First-principles data

Formula  Case  Functional  Remark  Result
Si(111):H with one H on every atop site  band of the symmetric C-H stretch of CH3 bonded to Si (3 modes per cell) at the reacting site after the step Si-H* + SiMe3(NMe2) → Si-SiMe3* + HNMe2, slab model with a cell area of 1.2 nm²  DFT-PBEsol  the product may have lower forms  ω_harm (intensity-weighted mean) 2941 cm⁻¹
amorphous SiO2 with 4.1 OH/nm²  band of the bend of OH bonded to Si (mixed with the Si-O stretch of OH bonded to Si; motion of the slab's own bonds; the 4th highest in wavenumber of 4 such; one mode per cell) at the reacting site after the step O-H* + O-MoCl4* → (O)2MoCl3* + HCl (earlier: MoCl5 binds at O-H and loses Cl as HCl), slab model with a cell area of 1.5 nm²  r2SCAN+rVV10  such values missed their lab check in r2SCAN+rVV10; one small patch, and a learned potential made the glass; the product may have lower forms  harmonic vibrational wavenumber ν̃ 815 cm⁻¹